Computed values

compound  symmetry  method  result
tetragonal CaRuIrP2  I-4m2, tetragonal  r²SCAN  spectral reflectance R(λ) at 450 nm 42 %; spectral reflectance R(λ) at 550 nm 48 %; spectral reflectance R(λ) at 633 nm 52 %; spectral reflectance R(λ) at 650 nm 53 %
cubic MgVRuRh  F-43m, cubic  r²SCAN  avg. Bader charge (Mg) 1.59 e; avg. Bader charge (V) 1.15 e; avg. Bader charge (Ru) -1.29 e; avg. Bader charge (Rh) -1.45 e
Sc3RhAl2  P4/mmm  r²SCAN  interband ε2 at 3 eV 12; interband ε2 at 5 eV 7.9
Ir2TiAl  I4/mmm  r²SCAN  shear modulus G 132 GPa; E 338 GPa; Poisson's ratio ν 0.28; density 13.4 g cm⁻³; bulk modulus (K) 251 GPa; A^U 0.25
Mg3Ga12Al  P4/mmm  r²SCAN  enthalpy of formation 0.0 eV/atom
tetragonal FeCoNi2  I4/mmm, tetragonal  r²SCAN  magnetization 1.60 T; electron spin polarisation at εF -53 %
orthorhombic ZrZn4  Imma, orthorhombic  r²SCAN  hyperbolic bandwidth 0.00 eV; ⟨ε2^inter⟩ (800–2500 nm) 33
orthorhombic BaAu4Si  Cmcm, orthorhombic  r²SCAN  abs. cross section per particle volume (small sphere in water, 400–700 nm) 25 μm²/μm³; abs. cross section per particle volume (small sphere in water, 700–1350 nm) 4.6 μm²/μm³